Computed values

Calculations on Ti₂HfCN₂ (space group P3m1) (+2% uniaxial strain along [0001]) with GGA-PBE yield a mean ε_trans of -0.471 %.
With GGA-PBE, we obtain for RbLuSe₂ (space group R-3m) (-1.5% uniaxial strain along [0001]) a mean ε_trans of 0.346 %.
Calculations on Sn2Si4C3Ge3 (space group P3m1) (-0.8% uniaxial strain along [1-100]) with rev-vdW-DF2 yield a mean ε_trans of 0.146 %.
With GGA-PBEsol, we obtain for 10H-SiC (space group P3m1) (-2% uniaxial strain along [0001]) a mean ε_trans of 0.209 %.
With r²SCAN, we obtain for Hf2ZrNbO8 (space group P-4m2) (-1.5% uniaxial strain along [110]) a mean ε_trans of 0.385 %.
Calculations on InGaNAs (space group P3m1) (-1.2% uniaxial strain along [11-20]) with GGA-PBEsol yield a mean ε_trans of 0.380 %.
With GGA-PBEsol, we obtain for C38-type MnAlGe (-3% uniaxial strain along [001]) a mean ε_trans of 0.845 %.
Calculations on MgInAlO₄ (space group R3m) (-1% uniaxial strain along [1-100]) with GGA-PBE yield a mean ε_trans of 0.326 %.
With GGA-PBEsol, we obtain for ordered Ge₀.₆₂₅Si₀.₃₇₅ (space group P3m1) (-3.6% uniaxial strain along [0001]) a mean ε_trans of 0.708 %.
Calculations on PtNi2 (space group I4/mmm) (+0.8% uniaxial strain along [110]) with GGA-PBE yield a mean ε_trans of -0.310 %.
With r²SCAN, we obtain for α-B₆O (-1.5% uniaxial strain along [0001]) a mean ε_trans of 0.104 %.
With GGA-PBEsol, we obtain for CuMnSb (space group I-4m2) (+2% uniaxial strain along [001]) a mean ε_trans of -0.710 %.
With GGA-PBEsol, we obtain for ScInGa₂O₆ (space group R3) (+2% uniaxial strain along [1-100]) a mean ε_trans of -0.677 %.
With GGA-PBE, we obtain for SrPbTi₂O₆ (space group P4/mmm) (-1% uniaxial strain along [001]) a mean ε_trans of 0.275 %.
Calculations on AuLi₅Cl₆ (space group R3) (-1.2% uniaxial strain along [0001]) with GGA-PBE yield a mean ε_trans of 0.484 %.
With GGA-PBEsol, we obtain for La₂MnCoSi₂ (space group P-4m2) (+1.2% uniaxial strain along [110]) (remark: doubtful) a mean ε_trans of -0.323 %.
Calculations on Sn3Si7 (space group I-4m2) (+1.5% uniaxial strain along [001]) with r²SCAN yield a mean ε_trans of -0.415 %.
Calculations on AgCuSn (space group I4/mmm) (-1% uniaxial strain along [110]) with r²SCAN yield a mean ε_trans of 0.305 %.
Calculations on ordered Zn₀.₅Cd₀.₅Te (space group P3m1) (-2.25% uniaxial strain along [11-20]) with GGA-PBE yield a mean ε_trans of 0.648 %.
With GGA-PBEsol, we obtain for Li₂MgMn₃O₈ (space group R-3m) (+1.2% uniaxial strain along [0001]) a mean ε_trans of -0.186 %.
With r²SCAN, we obtain for Ba₂TiTaO₆ (space group P4/mmm) (+0.8% uniaxial strain along [001]) a mean ε_trans of -0.178 %.
With PBE+D3(BJ), we obtain for Bi₂SbTe₃ (space group P3m1) (-1.2% uniaxial strain along [1-100]) a mean ε_trans of 0.394 %.
With r²SCAN, we obtain for Mo₂NbN₃ (space group P-6) (-1.5% uniaxial strain along [0001]) a mean ε_trans of 0.433 %.
Calculations on ordered ZnSe₀.₄Te₀.₆ (space group I-4m2) (-1.5% uniaxial strain along [001]) with GGA-PBE yield a mean ε_trans of 0.534 %.
Calculations on Co₃Ge₂S₂ (space group R-3m) (-1.2% uniaxial strain along [0001]) with GGA-PBEsol yield a mean ε_trans of 0.361 %.
Calculations on PbSi4C5 (space group R3m) (-0.5% uniaxial strain along [0001]) with GGA-PBE yield a mean ε_trans of 0.066 %.
With GGA-PBEsol, we obtain for Sc2AlGaN4 (space group P3m1) (-3.6% uniaxial strain along [1-100]) a mean ε_trans of 1.303 %.
Calculations on InGa₂P₃ (space group P3m1) (-3% uniaxial strain along [0001]) with GGA-PBEsol yield a mean ε_trans of 0.695 %.
Calculations on RuIn3 (space group P42/mnm) (-3% uniaxial strain along [001]) with r²SCAN yield a mean ε_trans of 0.955 %.
With r²SCAN, we obtain for NaBiTi₂O₆ (space group R3) (+0.8% uniaxial strain along [0001]) a mean ε_trans of -0.112 %.
With PBE+D3(BJ), we obtain for ZrSSe (space group P3m1) (-2.4% uniaxial strain along [11-20]) a mean ε_trans of 0.412 %.
Calculations on Na6SbBi (space group P-6m2) (+1% uniaxial strain along [1-100]) with GGA-PBE yield a mean ε_trans of -0.216 %.